First-principles data

[r²SCAN+rVV10] PbGe3Te4 [Pm, #6]: energy of formation = -0.1 eV/atom
[MEAM (force field)] TiN, -3% isotropic strain within the (001) plane (remark: without LO-TO splitting): top optical phonon = 637 cm-1
[GGA-PBEsol] ordered PdTe0.5Se1.5 [P21, #4], uniaxial [001] strain of -1%: density of states within about 0.4 eV of the Fermi level = 0.561 states/eV per atom, energy relative to the unstrained cell = 0.433 meV/atom, uniaxial stress, positive in tension = -0.688 GPa
[PBE+U] NaCoSi2O6 [C2/c, #15]: net moment = 0.0 μB/atom
[r²SCAN] NaSrLaTeO6 [F-43m, #216]: energy of formation = -2.4 eV/atom
[GGA-PBE] SrRuS3 [Pm-3m]: density = 4.412 g/cm³, mean distance to the nearest neighbour = 2.572 Å, lattice constant a = 4.751 Å, mean distance from the S site to its 2 nearest neighbours = 2.375 Å
[GGA-PBEsol] BaFe2HfO6 [R3, #146]: energy of formation = -2.3 eV/atom
[CHGNet 0.3.0 (machine-learned potential)] BaCd2P2 [P-3m1, #164], -0.8% isotropic strain within the (0001) plane: energy relative to the unstrained cell = 0.504 meV/atom, mean in-plane stress, positive in tension = -0.392 GPa